Relaxed structures from a DFT study of CH2C(CH2)N adsorbed on Hf/N-terminated HfN(100)

They can include metastable forms and reference structures, such as a clean host or a free molecule. Learned potentials proposed many of the starting structures, and made any amorphous part.

A slab (C3H4Hf40N41), relaxed in rev-vdW-DF2 with the first 40 atoms held:
88
Lattice="10.1277 0 0 0 10.1277 0 0 0 22.5" pbc="T T F"
N 0.01 0 6
Hf 5.074 0 6
N 3.048 1.013 6
Hf 8.112 1.013 6
Hf 1.023 2.026 6
N 6.087 2.026 6
Hf 4.061 3.038 6
N 9.125 3.038 6
N 2.035 4.051 6
Hf 7.099 4.051 6
Hf 0.01 5.064 6
N 5.074 5.064 6
Hf 3.048 6.077 6
N 8.112 6.077 6
N 1.023 7.089 6
Hf 6.087 7.089 6
N 4.061 8.102 6
Hf 9.125 8.102 6
Hf 2.035 9.115 6
N 7.099 9.115 6
Hf 0.01 0 8.265
N 5.074 0 8.265
Hf 3.048 1.013 8.265
N 8.112 1.013 8.265
N 1.023 2.026 8.265
Hf 6.087 2.026 8.265
N 4.061 3.038 8.265
Hf 9.125 3.038 8.265
Hf 2.035 4.051 8.265
N 7.099 4.051 8.265
N 0.01 5.064 8.265
Hf 5.074 5.064 8.265
N 3.048 6.077 8.265
Hf 8.112 6.077 8.265
Hf 1.023 7.089 8.265
N 6.087 7.089 8.265
Hf 4.061 8.102 8.265
N 9.125 8.102 8.265
N 2.035 9.115 8.265
Hf 7.099 9.115 8.265
Hf 8.121 0.982 10.51
Hf 1.014 2.009 10.533
Hf 4.051 3.043 10.54
Hf 7.1 4.064 10.518
Hf 0.009 5.086 10.52
Hf 3.043 6.079 10.528
Hf 6.116 7.103 10.527
Hf 9.128 8.099 10.48
Hf 2.006 9.111 10.527
Hf 5.091 10.122 10.531
N 3.047 1.004 10.574
N 6.093 2.024 10.566
N 9.122 3.038 10.574
N 2.019 4.053 10.559
N 5.083 5.078 10.558
N 8.112 6.069 10.577
N 1.032 7.088 10.578
N 4.06 8.102 10.581
N 7.106 9.114 10.629
N 0.004 10.123 10.629
N 9.164 7.987 12.535
Hf 3.031 1.025 12.721
N 8.089 1.081 12.734
Hf 6.067 2.033 12.706
Hf 9.126 3.044 12.709
Hf 2.048 4.052 12.711
Hf 5.065 5.05 12.704
Hf 4.082 8.108 12.718
N 7.101 4.057 12.843
N 0.012 5.054 12.839
N 6.079 7.109 12.795
N 2.039 9.132 12.796
N 1.002 2.004 12.86
N 4.057 3.036 12.879
N 3.051 6.086 12.856
Hf 8.111 6.089 12.887
Hf 1.021 7.095 12.886
N 5.095 10.122 12.858
Hf 7.193 9.134 12.956
Hf 10.056 10.083 12.957
N 8.724 9.306 14.586
C 9.126 8.102 15.054
C 8.187 6.985 15.152
C 0.419 7.773 15.152
H 7.165 7.296 15.415
H 1.05 8.636 15.413
H 8.524 6.166 15.809
H 0.643 6.917 15.81

A slab (C3H4Hf40N41), relaxed in rev-vdW-DF2 with the first 40 atoms held:
88
Lattice="10.1277 0 0 0 10.1277 0 0 0 22.5" pbc="T T F"
N 0.01 0 6
Hf 5.074 0 6
N 3.048 1.013 6
Hf 8.112 1.013 6
Hf 1.023 2.026 6
N 6.087 2.026 6
Hf 4.061 3.038 6
N 9.125 3.038 6
N 2.035 4.051 6
Hf 7.099 4.051 6
Hf 0.01 5.064 6
N 5.074 5.064 6
Hf 3.048 6.077 6
N 8.112 6.077 6
N 1.023 7.089 6
Hf 6.087 7.089 6
N 4.061 8.102 6
Hf 9.125 8.102 6
Hf 2.035 9.115 6
N 7.099 9.115 6
Hf 0.01 0 8.265
N 5.074 0 8.265
Hf 3.048 1.013 8.265
N 8.112 1.013 8.265
N 1.023 2.026 8.265
Hf 6.087 2.026 8.265
N 4.061 3.038 8.265
Hf 9.125 3.038 8.265
Hf 2.035 4.051 8.265
N 7.099 4.051 8.265
N 0.01 5.064 8.265
Hf 5.074 5.064 8.265
N 3.048 6.077 8.265
Hf 8.112 6.077 8.265
Hf 1.023 7.089 8.265
N 6.087 7.089 8.265
Hf 4.061 8.102 8.265
N 9.125 8.102 8.265
N 2.035 9.115 8.265
Hf 7.099 9.115 8.265
Hf 5.057 0.009 10.526
Hf 8.116 1.011 10.527
Hf 1.057 2.029 10.524
Hf 4.047 3.054 10.489
Hf 7.066 4.067 10.512
Hf 0.024 5.059 10.518
Hf 3.07 6.047 10.529
Hf 6.071 7.063 10.534
Hf 9.126 8.105 10.533
Hf 2.046 9.128 10.534
N 0.021 0.011 10.556
N 3.054 1.014 10.597
N 6.084 2.029 10.588
N 9.123 3.039 10.573
N 2.033 4.052 10.57
N 5.07 5.062 10.592
N 8.111 6.074 10.563
N 1.036 7.087 10.57
N 4.06 8.098 10.577
N 7.089 9.11 10.572
N 4.034 3.021 12.588
Hf 6.09 2.026 12.744
Hf 9.12 3.029 12.708
Hf 8.115 6.087 12.707
Hf 1.009 7.102 12.708
Hf 4.065 8.093 12.72
Hf 7.115 9.13 12.715
Hf 0.012 10.123 12.712
N 1.023 2.023 12.821
N 7.125 4.056 12.781
N 0.002 5.069 12.836
N 3.05 6.089 12.796
N 6.082 7.073 12.845
N 5.082 10.117 12.816
N 8.113 1.019 12.864
Hf 3.086 1.06 12.94
Hf 1.987 4.068 12.881
N 9.123 8.102 12.868
N 2.048 9.123 12.857
Hf 5.063 4.949 13.121
N 4.728 4.097 14.894
C 3.711 1.864 15.16
C 3.662 3.345 15.178
C 2.341 3.96 15.237
H 4.72 1.495 15.416
H 2.361 5.005 15.577
H 1.569 3.369 15.748
H 2.98 1.409 15.852

A slab (C3H4Hf40N41), relaxed in rev-vdW-DF2 with the first 40 atoms held:
88
Lattice="10.1277 0 0 0 10.1277 0 0 0 22.5" pbc="T T F"
N 0.01 0 6
Hf 5.074 0 6
N 3.048 1.013 6
Hf 8.112 1.013 6
Hf 1.023 2.026 6
N 6.087 2.026 6
Hf 4.061 3.038 6
N 9.125 3.038 6
N 2.035 4.051 6
Hf 7.099 4.051 6
Hf 0.01 5.064 6
N 5.074 5.064 6
Hf 3.048 6.077 6
N 8.112 6.077 6
N 1.023 7.089 6
Hf 6.087 7.089 6
N 4.061 8.102 6
Hf 9.125 8.102 6
Hf 2.035 9.115 6
N 7.099 9.115 6
Hf 0.01 0 8.265
N 5.074 0 8.265
Hf 3.048 1.013 8.265
N 8.112 1.013 8.265
N 1.023 2.026 8.265
Hf 6.087 2.026 8.265
N 4.061 3.038 8.265
Hf 9.125 3.038 8.265
Hf 2.035 4.051 8.265
N 7.099 4.051 8.265
N 0.01 5.064 8.265
Hf 5.074 5.064 8.265
N 3.048 6.077 8.265
Hf 8.112 6.077 8.265
Hf 1.023 7.089 8.265
N 6.087 7.089 8.265
Hf 4.061 8.102 8.265
N 9.125 8.102 8.265
N 2.035 9.115 8.265
Hf 7.099 9.115 8.265
Hf 8.12 0.989 10.528
Hf 1.014 2.01 10.529
Hf 4.067 3.035 10.536
Hf 7.117 4.077 10.535
Hf 10.113 5.077 10.517
Hf 3.051 6.073 10.526
Hf 6.13 7.089 10.524
Hf 9.101 8.104 10.489
Hf 2.006 9.125 10.521
Hf 5.087 10.125 10.521
N 3.044 1.004 10.556
N 6.099 2.031 10.572
N 9.126 3.034 10.579
N 2.026 4.051 10.571
N 5.084 5.07 10.563
N 8.116 6.078 10.593
N 1.018 7.09 10.588
N 4.065 8.105 10.574
N 7.094 9.114 10.57
N 0.007 10.126 10.595
N 9.122 8.134 12.588
Hf 3.047 1.019 12.708
Hf 6.072 2.029 12.713
Hf 9.131 3.03 12.719
Hf 2.056 4.054 12.711
Hf 5.082 5.063 12.713
Hf 1.022 7.084 12.744
Hf 4.043 8.096 12.707
N 5.064 0 12.843
N 8.115 1.024 12.825
N 7.114 4.064 12.847
N 0.024 5.031 12.784
N 6.083 7.087 12.792
N 2.037 9.109 12.812
N 1.014 2.015 12.851
N 4.065 3.039 12.87
N 3.05 6.075 12.859
Hf 7.054 9.143 12.88
Hf 10.122 10.064 12.941
Hf 8.196 6.152 13.118
N 8.681 6.933 14.891
C 8.643 8.236 15.177
C 7.359 8.923 15.237
C 9.858 9.084 15.162
H 0.63 8.497 15.42
H 6.535 8.279 15.576
H 7.369 9.895 15.75
H 9.781 9.941 15.854

A slab (C3H4Hf40N41), relaxed in rev-vdW-DF2 with the first 40 atoms held:
88
Lattice="10.1277 0 0 0 10.1277 0 0 0 22.5" pbc="T T F"
N 0.01 0 6
Hf 5.074 0 6
N 3.048 1.013 6
Hf 8.112 1.013 6
Hf 1.023 2.026 6
N 6.087 2.026 6
Hf 4.061 3.038 6
N 9.125 3.038 6
N 2.035 4.051 6
Hf 7.099 4.051 6
Hf 0.01 5.064 6
N 5.074 5.064 6
Hf 3.048 6.077 6
N 8.112 6.077 6
N 1.023 7.089 6
Hf 6.087 7.089 6
N 4.061 8.102 6
Hf 9.125 8.102 6
Hf 2.035 9.115 6
N 7.099 9.115 6
Hf 0.01 0 8.265
N 5.074 0 8.265
Hf 3.048 1.013 8.265
N 8.112 1.013 8.265
N 1.023 2.026 8.265
Hf 6.087 2.026 8.265
N 4.061 3.038 8.265
Hf 9.125 3.038 8.265
Hf 2.035 4.051 8.265
N 7.099 4.051 8.265
N 0.01 5.064 8.265
Hf 5.074 5.064 8.265
N 3.048 6.077 8.265
Hf 8.112 6.077 8.265
Hf 1.023 7.089 8.265
N 6.087 7.089 8.265
Hf 4.061 8.102 8.265
N 9.125 8.102 8.265
N 2.035 9.115 8.265
Hf 7.099 9.115 8.265
Hf 5.081 0.005 10.526
Hf 8.116 1.009 10.531
Hf 1.031 2.046 10.515
Hf 4.05 3.077 10.52
Hf 7.08 4.063 10.529
Hf 0.04 5.073 10.525
Hf 3.032 6.043 10.501
Hf 6.077 7.07 10.521
Hf 9.141 8.091 10.532
Hf 2.02 9.087 10.518
N 0.018 0.002 10.567
N 3.047 1.013 10.57
N 6.078 2.038 10.563
N 9.124 3.047 10.572
N 2.032 4.045 10.581
N 5.067 5.069 10.602
N 8.118 6.076 10.581
N 1.027 7.084 10.602
N 4.057 8.097 10.571
N 7.101 9.102 10.555
N 3.051 6.08 12.623
Hf 3.064 0.991 12.703
Hf 6.09 2.02 12.71
Hf 9.104 3.026 12.708
Hf 8.111 6.083 12.72
Hf 4.071 8.115 12.711
Hf 7.092 9.127 12.705
Hf -0.001 10.121 12.713
N 1.014 2.011 12.822
N 4.086 3.019 12.774
N 10.099 5.074 12.781
N 6.092 7.095 12.816
N 2.038 9.118 12.812
N 5.074 0.005 12.863
N 8.117 1.011 12.868
N 7.084 4.061 12.855
Hf 5.033 5.111 12.944
Hf 1.086 7.087 12.947
N 9.14 8.088 12.861
Hf 2.012 4.002 13.043
N 2.219 4.425 14.942
C 2.804 5.587 15.188
C 4.282 5.647 15.201
C 1.968 6.808 15.203
H 4.689 4.767 15.731
H 1.021 6.609 15.734
H 4.696 6.565 15.651
H 2.457 7.689 15.651
